Computed values

Crystal, Case, Method, Remark, Result
reaction SiH3CH3* → CH3* + SiH3* on Ni-terminated δ-Ni2Si(100) (axes b < a < c) precovered with 7.6 CH3 per nm², surface cell area 1.05 nm², harmonic transition-state theory on r2SCAN+rVV10//rev-vdW-DF2, "the same calculation in rev-vdW-DF2 missed its lab check on clean surfaces' barriers; the layer rearranges into a higher form than its reference, and a lower one may exist; the search may have missed a lower arrangement of the layer; only an estimate, as no saddle converged", "log10 kf(200 °C) in s⁻¹ -13.5; log10 kf(300 °C) in s⁻¹ -9.5; log10 kf(400 °C) in s⁻¹ -6.6; log10 of the site-normalized backward rate constant in s⁻¹ at unit coverages, 300 °C 3.3; base-10 logarithm of the reaction probability per incident gas molecule at 300 °C, if not blocked by the layer -22.3"
reaction Rh(EtCp)(cod)* → Rh(cyclo[CH2CH2CHCHCH2CHCHCH])(EtCp)* + H* on Rh(211) precovered with 1.1 (EtCp) per nm², "1.78 nm² cell, cod: 1,5-cyclooctadiene", harmonic transition-state theory on RPBE//rev-vdW-DF2, "an adsorbate's ring lies on the surface, and has nearly left its metal; may be too fast, as any rise to the separated fragments isn't counted; the reactant is unbound in this method, so this means little", log10 kf(200 °C) in s⁻¹ -4.4; log10 kf(300 °C) in s⁻¹ -1.5; log10 kf(400 °C) in s⁻¹ 0.6
reaction IrCp(CO)2* → Ir(cyclo[CCHCHCHCH])(CO)2* + H* on Ir(111) precovered with 1.9 (Cp) per nm², surface cell area 1.61 nm², harmonic transition-state theory on RPBE//rev-vdW-DF2, "an adsorbate's ring lies on the surface, and has nearly left its metal; the layer has a lower arrangement that the search missed; may be too fast, as any rise to the separated fragments isn't counted", log10 kf(200 °C) in s⁻¹ 8.9; log10 kf(300 °C) in s⁻¹ 9.7; log10 kf(400 °C) in s⁻¹ 10.3
the reaction Al(acac)(CH3)* → Al(CH3)* + acac* on Al-terminated Ni2Al3(10-11), acac: acetylacetonate, harmonic transition-state theory on optB88-vdW//rev-vdW-DF2, "the same calculation in rev-vdW-DF2 missed its lab check on barriers; the barrier may be too low, as DFT didn't follow the whole path; DFT didn't follow the whole path", "log10 kf(200 °C) in s⁻¹ 2.7; log10 kf(300 °C) in s⁻¹ 4.6; log10 kf(400 °C) in s⁻¹ 5.9; log10 of the site-normalized backward rate constant in s⁻¹ at unit coverages, 300 °C 6.3"